Q: What does r²SCAN give for La4Ni3Sn8 (Pmm2, No. 25)?
A: The worst-axis ρ0λ is 74.3 ×10⁻¹⁶ Ω m².

Q: What does r²SCAN give for Pt9AuSn2 (P4/mmm, No. 123)?
A: The worst-axis ρ0λ is 15.7 ×10⁻¹⁶ Ω m².